Compound	Symmetry	Case	Theory	Remark	Result
amorphous ZrSiO₄ network	-	across 5 models of 108 atoms each	PBE0-D3(BJ) on r2SCAN+rVV10 geometries	a learned potential made the glass	computed median zone-center bandgap with tail states included 6.26 eV
zinc-blende AlAs	F-43m	vacancy of As, in its lowest form at each charge	HSE06 hybrid DFT	not checked against measurements	(+3/+1) charge transition level above the VBM at -1.5% hydrostatic volume change 0.224 eV; (+3/+1) charge transition level above the VBM at +1.5% hydrostatic volume change 0.445 eV; ε(+3/+1) − E_VBM at -2% (001) biaxial strain, lowest-energy orientation 0.111 eV; ε(+3/+1) − E_VBM at +2% (001) biaxial strain, lowest-energy orientation 0.368 eV; defect level E(+3/+1) − Ev in the most stable orientation, uniaxially stressed along [110] to +1% strain 0.343 eV
amorphous SiO₂ bearing 4.1 OH groups per square nanometer	-	N atom (bonded to 2 C and Al) of intact adsorbed Al(NMe2)3, areal coverage of 0.69 per square nanometer	PBEsol ΔSCF on r2SCAN+rVV10 geometries	not checked against measurements; one small patch, and a learned potential made the glass; the surface is metastable, as it has a lower form; at best metastable, as a reacted form is lower	N 1s core-level shift (CLS) with respect to nitrogen bonded to 2 C and one Al in the free tris(dimethylamido)aluminium molecule -0.18 eV
InGaZnO4 (R3m) with Y on 25% of the Ga sites (3.1×10²¹ cm⁻³)	-	crystal with Ga and Zn in separate layers, periodic array of neutral dopants, at the undoped r2SCAN lattice, no spin-orbit coupling	r2SCAN meta-GGA	not checked against measurements	relative conduction band velocity at EF assuming one electron per dopant (doped over undoped, with the dopant-array band-folding correction) 1.05; conduction-band unfolding weight at the nominal Fermi energy for one electron per impurity 85 %; contribution of yttrium orbitals to the conduction band at the hypothetical Fermi surface for one electron per dopant 2.9 %; pre-doping CB weight on the replaced atom at EF for 1 e⁻ per dopant 4.3 %